First-principles data

crystal & space group & case & functional & remark & surface energy [J/m²] & experiment \\
\hline
Ag3 Sb1 Se4 & I-42m, tetragonal & (110)-oriented surface & r²SCAN+rVV10 & - & 0.4 & - \\
Rb3(SH)S & P21/c & (010) surface & r²SCAN+rVV10 & - & 0.2 & - \\
Cu1 K5 Sb2 & R-3m, rhombohedral & (0001)-oriented surface & DFT (r2SCAN) & - & 0.3 & - \\
Ag1 Cd1 Sb1 & F-43m, cubic & (100)-oriented surface & r²SCAN+rVV10 & - & 0.6 & - \\
Ba1 Cu2 S4 Sn1 & P3₁21, trigonal & (10-13)-oriented surface & DFT (r2SCAN) & may be polar & 0.6 & - \\
Sc5 Se2 & C2/c, monoclinic & (311)-oriented surface & DFT (r2SCAN) & - & 1.1 & - \\
B2 C1 Ce1 & R-3m, rhombohedral & (01-12)-oriented surface & DFT (r2SCAN) & - & 1.5 & - \\
rocksalt LaSb & - & (100)-oriented surface & r²SCAN+rVV10 & - & 0.7 & - \\
Ca2 Ge7 O16 & P-4b2, tetragonal & (111)-oriented surface & DFT (r2SCAN) & - & 1.3 & - \\
C1 Se1 V3 & Cmcm, orthorhombic & (010)-oriented surface & DFT (r2SCAN) & - & 0.6 & - \\
C6 N4 O1 & P2₁/c, monoclinic & (10-2)-oriented surface & r²SCAN+rVV10 & - & 0.1 & - \\
C2 N4 Ti9 & P-3c1, trigonal & (10-13)-oriented surface & DFT-PBEsol & - & 2.6 & - \\
Ga4 O9 V2 & P-3c1, trigonal & (10-10)-oriented surface & r²SCAN+U & - & 1.6 & - \\
Au7 V1 & Fm-3m, cubic & (331)-oriented surface & r²SCAN+rVV10 & - & 1.4 & - \\
beta1-NiZn & P4/mmm, tetragonal & (201)-oriented surface, non-spin-polarized & DFT (r2SCAN) & - & 1.9 & - \\
In8 La1 Sc7 Se16 & C2/m, monoclinic & (100)-oriented surface & DFT (r2SCAN) & - & 0.3 & - \\
CaGa5 & P6/mmm & (10-10) surface & DFT (LDA) & - & 0.6 & - \\
ordered CdSe₀.₇₅S₀.₂₅ & Pmn2₁, orthorhombic & (210)-oriented surface & r²SCAN+rVV10 & - & 0.5 & - \\
HfCoAs & Pnma & (210) surface, no spin & DFT (r2SCAN) & - & 1.6 & - \\
O1 Si1 Ti3 & Cmcm, orthorhombic & (131)-oriented surface & r²SCAN+rVV10 & - & 2.2 & - \\
As3 Ga1 Ge1 Zn1 & P222₁, orthorhombic & (310)-oriented surface & DFT (r2SCAN) & - & 0.8 & - \\
Cu2 K2 Sn1 Te4 & Ibam, orthorhombic & (110)-oriented surface & r²SCAN+rVV10 & - & 0.3 & - \\
Cu3 Fe4 La1 O12 & Im-3, cubic & (211)-oriented surface & DFT (r2SCAN) & - & 1.3 & - \\
Al1 N2 Zr4 & P6₃/mmc, hexagonal & (0001)-oriented surface & DFT (r2SCAN) & - & 2.0 & - \\
tetragonal TiSnO3 & P4mm & (100) surface & r²SCAN+U+rVV10 & - & 0.9 & - \\
Cu1 Ga5 O8 & F-43m, cubic & (100)-oriented surface & r²SCAN+rVV10 & - & 1.0 & - \\
F3 In1 & R-3c, rhombohedral & (01-15)-oriented surface & DFT (r2SCAN) & may be polar & 1.0 & - \\
Bi3 In1 Se6 & R3m, rhombohedral & (0001)-oriented surface & r²SCAN+rVV10 & - & 0.1 & - \\
Al1 Bi8 Lu7 O32 & C2, monoclinic & (100)-oriented surface & DFT (r2SCAN) & may be polar & 1.2 & - \\
Ag2 Cd1 S3 Si1 Te1 & Cm, monoclinic & (110)-oriented surface & DFT (r2SCAN) & - & 0.4 & - \\
14H-SiC & - & (11-20)-oriented surface & DFT (r2SCAN) & - & 3.1 & SiC (phase not stated): mean surface energy 2.8 J/m² (ceramic) \\
Sc4CN & P2/m & (101) surface & DFT (r2SCAN) & - & 1.3 & - \\